According to ωB97M(2) with measured sublimation enthalpies, the reaction Ir(C2H4)2Cp(g) + 5/2 HCHO(g) → Ir(s) + 9/2 C2H4(g) + 5/2 CO(g) (remark: the same calculation in ωB97M-V missed its lab check) has a reaction enthalpy ΔH at T = 298 K of 0.86 eV. At the r²SCAN-D4/SMD//B3LYP-D4 level, the Si(NH2)(OH)2-NHSiH3 + H2O reaction in aqueous solution (Si–N cleavage, silicon nitride cluster model) (associative reaction in pure water with 3 more waters included explicitly) (remark: this method missed its lab check; in ωB97M-V/SMD it lies below a neighboring minimum, so is no barrier from that side) shows a relative Gibbs energy of the third transition state (hydrogen transfer, 25 °C, separated reactants = 0) of 11.0 kJ mol⁻¹ and a fourth transition-state free energy with respect to infinitely separated reactants (silicon–nitrogen bond cleavage, 25 °C) of 6.0 kJ mol⁻¹. According to optB88-vdW//rev-vdW-DF2, cyclo[CCHCH2CHCHCHCH2CH]* → cyclo[CCCH2CHCHCHCH2CH]* + H* on Rh(111) (remark: the same calculation in rev-vdW-DF2 missed its lab check) has a forward activation barrier from the adsorbed reactant of 0.51 eV. At the r²SCAN-D4//PBE0-D3(BJ) level, the gas-phase reaction Bi(OEt)3 + H2O → Bi(OH)(OEt)2 + EtOH (remark: not checked against measurements; the saddle lies below the separated products; the barrier from the reactants' complex may be much higher) shows a Δ‡H (one step, 298 K, from separated reactants) of -1.9 kJ mol⁻¹. At the scalar-relativistic r²SCAN level, an isolated Ge⁰–As⁰ atom pair (lowest state found, head-on (180° c.m. scattering), c.m. energies) (remark: not checked against measurements) shows a distance of closest approach at 1 eV of 1.689 Å, a distance of closest approach at 3 eV of 1.623 Å, a distance of closest approach at 10 eV of 1.475 Å, a distance of closest approach at 30 eV of 1.273 Å, a distance of closest approach at 100 eV of 1.017 Å and a distance of closest approach at 300 eV of 0.803 Å. According to ωB97M-V//r²SCAN+rVV10, the etch step *Hf + *OH + HI(g) → *Hf-I + H2O(g) (HI turning OH into H2O) on hydroxylated monoclinic HfO2(001), with 7.6 bridging OH per nm² (1.06 nm² cell) (remark: not checked against measurements; a barrierless path may exist) has an energy barrier from the adsorbed state of 0.26 eV, a TS energy relative to separated reactants of -0.24 eV, a barrier for the reverse step, starting from the adsorbed products of 0.75 eV and an effective activation energy Ea,eff (largest uphill climb from any state to a later one, desorption included) of 1.27 eV. According to RPBE-D3//r²SCAN+rVV10, PCl3(ads) on bare monoclinic-phase ZrO2(-111) (adsorbed without dissociation, 0.75/nm²) (remark: not checked against measurements; at best metastable, as a reacted form is lower in r2SCAN+rVV10) has an E_slab+ads − E_slab − E_ads,free of -0.59 eV. At the r²SCAN ΔSCF on r²SCAN+rVV10 geometries level, a surface O atom (bonded to 3 Mg, and to Si of the adsorbate; 0.2 Å above the adsorbate-free surface's top heavy atom) beside the adsorbed product of the step O-H* + SiMe3(NMe2) → O-SiMe3* + HNMe2 on hydroxylated (111) surface of MgO with a bridging OH coverage of 13.1 nm⁻² (adsorption density 1.09 nm⁻²) (remark: its lab check passed, but had no case like this; the product may have lower forms) shows an O 1s binding energy (referenced to the vacuum level of the adsorbate-free surface, calibrated to one measured line) of 533.70 eV, a XPS chemical shift of O 1s from the substrate component of 1.47 eV, an O 1s initial-state shift vs. the substrate line of 1.31 eV and a final-state contribution to the O 1s core-level shift relative to the substrate peak of 0.16 eV. At the rev-vdW-DF2 level, HF on Al-terminated RuAl(100) (remark: this method missed its lab check; some starts fell apart, so it may be short-lived) shows a chemisorption or physisorption energy (negative if bound) of -0.32 eV. At the scalar-relativistic PBE0 level, an isolated B⁰–Ir⁰ atom pair (lowest-energy electronic solution found, classical scattering integral over the repulsive part of the pair potential, energy as ECM) (remark: not checked against measurements) shows a transport cross section at 100 eV of 2.49 Å², a transport cross section at 300 eV of 1.50 Å², a transport cross section at 1000 eV of 0.729 Å² and a transport cross section at 3000 eV of 0.334 Å². At the transition-state theory on r²SCAN+rVV10 level, a single Cu adatom on Si(111), with one H on each top Si atom (remark: this method missed its lab check on barriers; the adatom is metastable, as it's lower once it enters or rearranges the surface) shows a hop frequency per pathway in the easiest direction at 25 °C of 9.6e+10 s⁻¹. According to rev-vdW-DF2//r²SCAN+rVV10, the reaction Ru(PhEt)(Et-chd) → Ru(PhEt)* + Et-chd (Ru(PhEt)(Et-chd) = (1-ethyl-1,4-cyclohexadiene)(ethylbenzene)ruthenium) on amorphous Ta2O5 with 4.7 OH/nm² (lateral cell area: 1.27 nm²) (remark: r2SCAN+rVV10 missed its lab check on barriers; a lower path may exist; a structure isn't fully relaxed; one patch of a glass that a learned potential made; the saddle may be that of another motion; the slab has a lower form) has a reaction barrier from the adsorbed state of 2.73 eV and a TS energy relative to separated reactants of 1.48 eV.